First-principles data

* Co2NiAl in P4/mmm, No. 123, at p = 12 GPa: HSE lowest optical phonon at the zone centre (negative if imaginary) 187.8 cm⁻¹
* GaAlB3N5 in R3m, No. 160: HSE lowest optical phonon at the zone centre (negative if imaginary) 131.0 cm⁻¹
* CaPdGa2Sn in I4mm, No. 107: HSE lowest optical phonon at the zone centre (negative if imaginary) 81.07 cm⁻¹
* PdSe2 in P-3m1, No. 164, at the lattice parameters of PdTe2: rVV10 lowest optical phonon at the zone centre (negative if imaginary) 101.6 cm⁻¹
* Y4MgZn in P4/mmm, No. 123: r²SCAN lowest optical phonon at the zone centre (negative if imaginary) 68.27 cm⁻¹
* ZnO2 in Pa-3, +3% biaxial strain in the (001) plane, other dimensions held: GGA-PBEsol lowest optical phonon at the zone centre (negative if imaginary) 119.3 cm⁻¹
* VGaCo2 in P4/mmm: r²SCAN lowest optical phonon at the zone centre (negative if imaginary) 154.4 cm⁻¹
* Se in P42/mnm: rVV10 lowest optical phonon at the zone centre (negative if imaginary) -44.10 cm⁻¹
* Pb2CdI6 in P-31m, No. 162: r2SCAN+D3(BJ) lowest optical phonon at the zone centre (negative if imaginary) 17.41 cm⁻¹
* BaLa2Ir in R3m, No. 160: HSE lowest optical phonon at the zone centre (negative if imaginary) 26.10 cm⁻¹
* Zr2SSeTe2 in P3m1, at 0.5 GPa: rVV10 lowest optical phonon at the zone centre (negative if imaginary) 25.96 cm⁻¹
* Au3AgCu2 in P4/mmm, No. 123: GGA-PBEsol lowest optical phonon at the zone centre (negative if imaginary) 49.74 cm⁻¹
* L1₂-ordered Pd3Ag: MACE-MPA-0 (machine-learned potential) lowest optical phonon at the zone centre (negative if imaginary) 122.4 cm⁻¹
* YAsO3 in R3m, No. 160: GGA-PBEsol lowest optical phonon at the zone centre (negative if imaginary) 133.1 cm⁻¹, mean electronic relative permittivity 3.492, long-wavelength refractive index (mean over directions) 1.869, birefringence (extraordinary less ordinary index) -0.090
* Ru2Cu3 in I4/mmm, No. 139: MACE-MPA-0 (machine-learned potential) lowest optical phonon at the zone centre (negative if imaginary) 84.96 cm⁻¹
* CsRbHCl in R3m, +0.8% biaxial strain in the (0001) plane: LC-ωPBE lowest optical phonon at the zone centre (negative if imaginary) 48.54 cm⁻¹
* LuOsH6 in R-3m, No. 166: MACE-MPA-0 (machine-learned potential) lowest optical phonon at the zone centre (negative if imaginary) -606.6 cm⁻¹
* K2HOCl in P2_1/m, No. 11, uniaxially strained by +1% along [001]: r²SCAN lowest optical phonon at the zone centre (negative if imaginary) 56.92 cm⁻¹, mean electronic relative permittivity 2.273, long-wavelength refractive index (mean over directions) 1.508
* Mg2Rh4ZnSi in P4/mmm, No. 123: MACE-MPA-0 (machine-learned potential) lowest optical phonon at the zone centre (negative if imaginary) 118.1 cm⁻¹
* BaCaNi in P2_1/m, No. 11, uniaxially strained by +2% along [100]: SevenNet-0 (machine-learned potential) (remark: doubtful: it relaxed to a cell whose proportions differ from the given one's by over 8%) lowest optical phonon at the zone centre (negative if imaginary) -69.65 cm⁻¹
* TiSn2S3Se3 in P3m1: rVV10 lowest optical phonon at the zone centre (negative if imaginary) 19.60 cm⁻¹
* PF3 in Ama2, No. 40: HSE06+D3 lowest optical phonon at the zone centre (negative if imaginary) 31.77 cm⁻¹
* PdO2 in P6_3mc, No. 186: PET-OMat-S+D3(BJ) (machine-learned potential) lowest optical phonon at the zone centre (negative if imaginary) 35.49 cm⁻¹, mean lattice thermal conductivity at 300 K 179.7 W/(m K), lattice thermal conductivity across the c axis at 300 K 267.9 W/(m K), lattice thermal conductivity along the c axis at 300 K 3.335 W/(m K), mean lattice thermal conductivity at 300 K with a single isotope of each element 220.1 W/(m K)
* TaReMoP3 in Cm, No. 8: PET-MAD-S 1.6 (machine-learned potential) lowest optical phonon at the zone centre (negative if imaginary) 113.0 cm⁻¹